{"formula": "MgBeCu2F8", "sg": "P-1", "xc": "MS2", "remark": "doubtful: it includes the strain energy of another functional's geometry", "enthalpy of mixing ΔH_mix from the P21/c end members MgCuF4 and BeCuF4 [meV atom⁻¹]": 8.641}